{"formula": "Sc4AsPS2", "sg": "P2/m", "xc": "r²SCAN", "450 nm reflectance [%]": 32, "550 nm reflectance [%]": 27, "633 nm reflectance [%]": 23, "650 nm reflectance [%]": 22}